the aqueous equilibrium [MoO2F(OH)(H2O)2] ⇌ [MoO3F(H2O)]⁻ + H2O + H⁺ by LC-ωPBE-D3(BJ)/SMD//B3LYP-D4 with no outer waters and a literature proton hydration energy (remark: the same calculation in ωB97M-V/SMD missed its lab check; the method's mean absolute error on like measurements is 4.1 log units) → acidity constant pK_a at 25 °C 2.5
formation of the [Cu(C2H4NO2)(OH)]⁻ anion by H⁺ release from aqueous [Cu(C2H4NO2)(H2O)], ligand, in any protonation state: glycinate by ωB97M-V/SMD//B3LYP-D4 with 12 explicit outer waters plus a DLPNO-CCSD(T) correction found without them (remark: the same calculation in ωB97M-V/SMD missed its lab check; the method's mean absolute error on like measurements is 1.9 log units) → acidity constant pK_a at 25 °C 7.7
H⁺ dissociation from C10H9N2⁺ (the conjugate acid of C10H8N2) in aqueous medium, ligand, in any protonation state: 2,2′-bipyridine by ωB97M-V/SMD//B3LYP-D4 with no outer waters and a literature proton hydration energy (remark: this method missed its lab check; the method's mean absolute error on like measurements is 3.0 log units) → acidity constant pK_a at 25 °C 4.5, standard-state reaction Gibbs free energy (25 °C) 25.5 kJ mol⁻¹
reaction of [Sb(C3H2O4)(OH)(H2O)] with H2O in water to give [Sb(C3H2O4)(OH)2(H2O)]⁻ and H⁺, ligand, in any protonation state: malonate by ωB97M-V/SMD//B3LYP-D4 with no outer waters and a literature proton hydration energy (remark: this method missed its lab check; the method's mean absolute error on like measurements is 4.1 log units) → acidity constant pK_a at 25 °C 4.9, standard-state reaction Gibbs free energy (25 °C) 28.2 kJ mol⁻¹
the aqueous equilibrium CH4S ⇌ CH3S⁻ + H⁺, ligand, in any protonation state: methanethiolate by PBE0-D3(BJ)/SMD//B3LYP-D4 with no outer waters and a literature proton hydration energy (remark: the same calculation in ωB97M-V/SMD missed its lab check; the method's mean absolute error on like measurements is 3.8 log units) → acidity constant pK_a at 25 °C 21.8
dissociation of [Cd(OH)(H2O)5]⁺ into [Cd(OH)2(H2O)4] and H⁺ in aqueous solution by PBE0-D3(BJ)/SMD//B3LYP-D4 with 12 explicit outer waters (remark: the same calculation in ωB97M-V/SMD missed its lab check; the method's mean absolute error on like measurements is 2.2 log units) → acidity constant pK_a at 25 °C 8.4
[Ru(C2H4NO2)(H2O)4]²⁺(aq) ⇌ [Ru(C2H4NO2)(OH)(H2O)3]⁺(aq) + H⁺(aq), ligand, in any protonation state: glycinate by PBE0-D3(BJ)/SMD//B3LYP-D4 with 12 explicit outer waters (remark: the same calculation in ωB97M-V/SMD missed its lab check; the method's mean absolute error on like measurements is 2.2 log units) → acidity constant pK_a at 25 °C -2.1
acid dissociation [In(C6H6O7)(H2O)4]⁺(aq) ⇌ [In(C6H5O7)(H2O)3](aq) + H2O + H⁺(aq), ligand, in any protonation state: citrate by r²SCAN-D4/SMD//B3LYP-D4 with no outer waters and a literature proton hydration energy (remark: the same calculation in ωB97M-V/SMD missed its lab check; the method's mean absolute error on like measurements is 4.0 log units) → acidity constant pK_a at 25 °C -2.8
deprotonation of aqueous [Ru(NH2OH)2(H2O)4]³⁺ to give [Ru(NH2OH)2(OH)(H2O)3]²⁺ and H⁺, ligand, in any protonation state: hydroxylamine by PBE0-D3(BJ)/SMD//B3LYP-D4 with no outer waters and a literature proton hydration energy (remark: the same calculation in ωB97M-V/SMD missed its lab check; the method's mean absolute error on like measurements is 4.1 log units) → acidity constant pK_a at 25 °C -5.3
H⁺ dissociation from C3H5N2⁺ (the conjugate acid of C3H4N2) in aqueous medium, ligand, in any protonation state: pyrazole by r²SCAN-D4/SMD//B3LYP-D4 with no outer waters and a literature proton hydration energy (remark: the same calculation in ωB97M-V/SMD missed its lab check; the method's mean absolute error on like measurements is 3.4 log units) → acidity constant pK_a at 25 °C 0.6
aqueous equilibrium [Ce(C3H3O4)(H2O)7]²⁺ + H2O ⇌ [Ce(C3H2O4)(H2O)8]⁺ + H⁺, ligand, in any protonation state: malonate by PBE0-D3(BJ)/SMD//B3LYP-D4 with 12 explicit outer waters (remark: the same calculation in ωB97M-V/SMD missed its lab check; the method's mean absolute error on like measurements is 2.2 log units) → acidity constant pK_a at 25 °C 2.7
the aqueous equilibrium [Cd(OH)(H2O)5]⁺ ⇌ [Cd(OH)2(H2O)3] + H2O + H⁺ by LC-ωPBE-D3(BJ)/SMD//B3LYP-D4 with no outer waters and a literature proton hydration energy (remark: the same calculation in ωB97M-V/SMD missed its lab check; the method's mean absolute error on like measurements is 4.1 log units) → acidity constant pK_a at 25 °C 11.1